Simulation summary

Task: estimate the DFT (r2SCAN) result for P at the coherent interface of Rh(111) with Ru(0001) (substituting for Rh 1.1 Å from the interface plane, one solute atom per 0.75 nm², matched at 1:1 surface cells, rotated by 0°, Ru strained by -0.6% and -0.6%) (remark: not checked against measurements; an idealized interface, with no sites tried inside the Ru).
Answer: segregation energy from a substitutional site in bulk Rh (negative if bound) 0.30 eV

Task: estimate the DFT (r2SCAN) result for Mg solute atom at the [001] symmetric tilt Σ5 (210) grain boundary in face-centred cubic Rh (substitutional at the most compressed Rh site, one solute per 0.81 nm²) (remark: this method missed its lab check).
Answer: segregation energy from a substitutional site in bulk Rh (negative if bound) -0.08 eV